DFT results

| Crystal | System | Functional | Remark | Core-level C 1s binding-energy shift (relative to C bonded to N and 3 C in gaseous Ta(NtBu)(NEt2)3) [eV] | Initial-state part of the C 1s shift (relative to C bonded to N and 3 C in gaseous Ta(NtBu)(NEt2)3) [eV] | Final-state (screening) part of the C 1s shift (relative to C bonded to N and 3 C in gaseous Ta(NtBu)(NEt2)3) [eV] |
|---|---|---|---|---|---|---|
| hydroxylated monoclinic HfO2(-111), with 2.3 terminal OH and 2.3 bridging OH per nm² | C atom (in C8H20N2OTa; bonded to N and 3 C) of the adsorbed product of the step O-Ta(NtBu)(NEt2)2* + H2O → O-Ta(NtBu)(NEt2)(OH)* + HNEt2 (earlier: Ta(NtBu)(NEt2)3 binds at O-H and loses NEt2 as HNEt2), coverage 0.76 per nm² | r2SCAN ΔSCF on r2SCAN+rVV10 geometries | not checked against measurements; the product may have lower forms | -0.17 | 0.78 | -0.95 |